First-principles data

Crystal	System	Theory	Remark	Result
amorphous SiO2 with 4.1 OH/nm²	reaction O-[C4H12NSi]* + MoO2Cl2 → O-MoOCl2(O[C4H12NSi])* at a full inhibitor layer of bis(dimethylamino)dimethylsilane (bound by SiMe2(NMe2)2 + H* → SiC4H12N* + C2H7N; 2.1 per nm²), less one molecule per cell,, at a gas pressure of 10 Pa, in a 1.45 nm² simulation cell	transition-state theory on r²SCAN+rVV10	not checked against measurements; from a constrained structure, not a true saddle; one patch of a glass that a learned potential made; the reference layer relaxed to a lower form; the slab has a lower form; with estimated vibrations	log10 of the prefactor of the reaction from the adsorbed state in s⁻¹ at 400 °C 13.2; log10 k_fwd (k_fwd in s⁻¹, adsorbed reactant) at 400 °C 1.3
amorphous HfO2 with 6.7 OH/nm²	reaction O-H* + Hf(MeCp)2Me(OMe) → O-Hf(MeCp)2(OMe)* + CH4 (Hf(MeCp)2Me(OMe) = methoxo(methyl)bis(methylcyclopentadienyl)hafnium) at a full inhibitor layer of (dimethylamino)trimethylsilane (bound by SiMe3(NMe2) + H* → SiC3H9* + C2H7N; 2.5 per nm²), at a gas pressure of 10 Pa, in a 1.19 nm² simulation cell	transition-state theory on r²SCAN+rVV10	not checked against measurements; a spectator ligand has slipped on or left its metal; one patch of a glass that a learned potential made; with estimated vibrations	log10 of the prefactor of the reaction from the adsorbed state in s⁻¹ at 250 °C 10.1; log10 k_fwd (k_fwd in s⁻¹, adsorbed reactant) at 250 °C -15.2